{"formula": "substrate-free HfO2 film 6 cation layers thick, cut parallel to the (101) plane of the tetragonal P42/nmc crystal", "case": "indexed on a 3.6 × 3.6 × 5.2 Å cell, bare, doped with 1 Al for Hf and 1 F for O per 45 Å² cell, dopants in the middle layers", "xc": "r2SCAN+rVV10", "remark": "not checked against measurements; the doped film is only metastable", "solution energy (taking up corundum and HF and giving off monoclinic HfO2 and H2O) [eV per Al]": 0.085, "magnitude of the dopant-induced change in the vacuum potential step across the slab [eV]": 0.18}
{"formula": "CCHCHCHC/Ir(111) adsorption system", "xc": "optB88-vdW//rev-vdW-DF2", "remark": "the same calculation in rev-vdW-DF2 missed its lab check", "formation energy w.r.t. CH4(g) + H2(g) [eV]": 4.48}
{"formula": "gaseous GeMeCl2", "case": "name: dichloro(methyl)germanium", "xc": "ωB97M-V//ωB97X-D3(BJ)", "ΔE_relax (cation, neutral geometry → cation geometry) [eV]": -1.14, "energy of the optimised anion relative to the vertically formed anion [eV]": -0.88}
{"formula": "tantalum aluminum carbide (Ta2AlC)", "sg": "#194", "case": "H bound to the C vacancy, H next to 6 Ta", "xc": "DFT (r2SCAN)", "remark": "rough, from a coarse k-mesh", "relaxation volume ΔV_rel [Å³]": -3.7}
{"formula": "In-Zn-O in the amorphous phase (In:Zn at. ratio 1:1)", "case": "In atom (bonded to 6 O; 2.73 Å from the defect) at interstitial H (charge +1; as a hydroxyl; nearest metals In at 2.6 Å, Zn at 2.6 Å, In at 2.7 Å, In at 2.9 Å and In at 3.0 Å)", "xc": "DFT (r2SCAN)", "remark": "such values missed their lab check, which had only other elements; a learned potential made the glass; includes a lasting rearrangement of the glass", "¹¹⁵In quadrupolar coupling constant C_Q [MHz]": -258, "EFG asymmetry parameter η": 0.85}
{"formula": "rutile SnO2", "sg": "P42/mnm", "case": "Al on Sn's site, charge 0, spin 1/2, about C2v symmetry, nucleus: O with 1 Al at 1.95 Å and 2 Sn at 2.06 to 2.07 Å, 2.74 Å from the atom with the most spin, mean of 4 alike", "xc": "hybrid DFT (HSE06)", "principal component of A(¹⁷O) with the smallest absolute value [MHz]": 1.52, "¹⁷O A-tensor eigenvalue of intermediate magnitude [MHz]": 1.64, "¹⁷O A-tensor eigenvalue of largest magnitude [MHz]": -12.8, "A_iso^core(¹⁷O) [MHz]": 3.84}
{"formula": "Bi3SbTe6", "sg": "R-3m", "case": "interstitial Al, an ordered alloy", "xc": "r2SCAN+rVV10", "Q_Bader(Al), q = +3 [e]": 2.01, "Q_Bader(Al), q = +1 [e]": 1.87}
{"formula": "dissociative electron attachment to gas-phase MgI(NH2) yielding Mg(NH2)⁻ + I", "xc": "PBE0-D3(BJ)//ωB97X-D3(BJ)", "remark": "not checked against measurements", "thermodynamic threshold (T = 0 K) [eV]": 2.45}
{"formula": "the gas-phase dissociative electron attachment e⁻ + SiH2(C2H4) → SiH2⁻ + C2H4", "xc": "CCSD(T)//ωB97X-D3(BJ)", "remark": "not checked against measurements", "thermodynamic threshold (T = 0 K) [eV]": 0.79}
{"formula": "gas-phase dissociative electron attachment e⁻ + Mo(NtBu)2Br2 → Mo(NtBu)Br2 + NtBu⁻", "xc": "PBE0-D3(BJ)//ωB97X-D3(BJ)", "remark": "not checked against measurements; the double hybrid and the other functionals disagree", "thermodynamic threshold (T = 0 K) [eV]": 4.10}
{"formula": "low quartz (silica)", "case": "F incorporated on the O sublattice neighboring an O vacancy, charge 0, spin 1/2, about C1 symmetry, nucleus: O with 2 Si at 1.61 to 1.62 Å, 3.19 Å from the atom with the most spin", "xc": "r2SCAN on HSE06 geometries", "remark": "in a test radical the isotropic part was over 25% off the all-electron value", "isotropic ¹⁷O hyperfine constant A_iso [MHz]": -21.6, "electron–nuclear dipolar coupling constant T for ¹⁷O (A∥ = A_iso + 2T) [MHz]": -2.39}
{"formula": "Si-N bond-breaking reaction in wet etching of silicon nitride by aqueous F⁻ (cluster model Si(OH)3-NHSi(OH)3)", "case": "3 further explicit waters, etchant at 1 mol/L, associative path", "xc": "LC-ωPBE-D3(BJ)/SMD//B3LYP-D4", "remark": "this method missed its lab check", "free energy of the pre-reaction complex with respect to the isolated reactants at 25 °C [kJ/mol]": 14.4, "first transition-state free energy referenced to the reactants at infinite separation (silicon–fluorine bond formation, 25 °C) [kJ/mol]": 42.2, "relative free energy ΔG of the adduct IM1 at 25 °C (separated reactants taken as zero) [kJ/mol]": 28.9, "Gibbs free energy of the second transition state (H transfer) relative to the separated reactants at 25 °C [kJ/mol]": 56.0, "Gibbs energy ΔG of the 2nd intermediate (addition complex) relative to the infinitely separated reactants at 25 °C [kJ/mol]": 17.0, "G_rel of the 3rd TS (Si–N bond scission with H transfer, T = 25 °C, zero at isolated reactants) [kJ/mol]": 39.7}
{"formula": "In-Ga-O in the amorphous phase (In:Ga at. ratio 3:1)", "case": "O atom (bonded to 4 In; 3.85 Å from the defect) at interstitial H (charge -1; as H on metal; nearest metals In at 1.8 Å, In at 2.0 Å, Ga at 2.8 Å, In at 3.0 Å and Ga at 3.1 Å)", "xc": "DFT (r2SCAN)", "remark": "such values missed their lab check; a learned potential made the glass; usually not the lowest form at this charge", "¹⁷O quadrupole coupling constant (C_Q) [MHz]": 2.44, "EFG asymmetry parameter η": 0.68}
{"formula": "single Ru adatom on Si-substituted Cu(100) (Si in 1/4 of the top layer)", "xc": "r2SCAN+rVV10", "remark": "the adatom is metastable, as it's lower once it enters or rearranges the surface; functionals disagree on its spin; the added element's arrangement is assumed", "nearest-neighbor Si distance at the lowest-energy site [Å]": 2.25, "elevation above the unadsorbed surface's outermost atom at the energetically lowest site [Å]": 1.47, "Bader charge at the lowest-energy site [e]": -0.50, "adatom local spin magnetic moment, magnitude, by Hirshfeld analysis at the energetically most favourable site [Bohr magnetons]": 1.66}
{"formula": "the gas-phase dissociative electron attachment e⁻ + WF2Cl3 → WF2Cl2⁻ + Cl", "xc": "B2GP-PLYP-D3(BJ)//ωB97X-D3(BJ)", "remark": "not checked against measurements", "thermodynamic threshold (T = 0 K) [eV]": 0.90}
{"formula": "bare Ru(0001) surface", "case": "isopropoxodimethylaluminium adsorbed on a full inhibitor layer of acetic acid (bound by AcOH → C2H3O2* + ½ H2; 7.6 per nm²), 1.57 nm² cell, gas at 10 Pa", "xc": "transition-state theory on rev-vdW-DF2//r2SCAN+rVV10", "remark": "not checked against measurements; the inhibitors move aside, over an unknown barrier; with estimated vibrations", "log10 θ_mol,eq (fractional, non-reactive) at 250 °C": -7.3}